* surface reaction CH$_{2}$CHCHCO* + O* ⟶ CHCHCHCO* + OH* on the Rh(211) slab: optB88-vdW//rev-vdW-DF2 (remark: the same calculation in rev-vdW-DF2 missed its lab check) activation energy E$_{a}$ (reference: reactants adsorbed separately) 1.35 eV
* surface reaction C$_{2}$H$_{2}$* + O* ⟶ CHC* + OH* on the Mo(321) slab: optB88-vdW//rev-vdW-DF2 (remark: the same calculation in rev-vdW-DF2 missed its lab check) activation energy E$_{a}$ (reference: reactants adsorbed separately) 1.48 eV
* surface reaction CH$_{3}$C(CH$_{2}$)CHC(CH$_{3}$)CH$_{2}$O* + O* ⟶ CH$_{3}$C(CH)CHC(CH$_{3}$)CH$_{2}$O* + OH* on the Ru(10$\bar{1}$1) slab: rev-vdW-DF2 (remark: this method missed its lab check) activation energy E$_{a}$ (reference: reactants adsorbed separately) 1.28 eV